| Crystal | Space group | Case | Theory | Mean transverse strain ε_trans [%] |
|---|---|---|---|---|
| ordered Sb2Te0.5Se0.5 | P-3m1 | under uniaxial strain of +0.75% in the [0001] direction | GGA-PBEsol | -0.245 |
| ordered Hf0.5Zr0.5O2 | I41/a | under uniaxial strain of -1% in the [001] direction | GGA-PBE | 0.100 |
| matlockite-type BaFBr | P4/nmm | -1.2% uniaxial strain along [110] | GGA-PBEsol | 0.390 |
| ordered Sn1.5Ge0.5C | I-4m2 | under uniaxial strain of +1.5% in the [110] direction | GGA-PBE | -0.461 |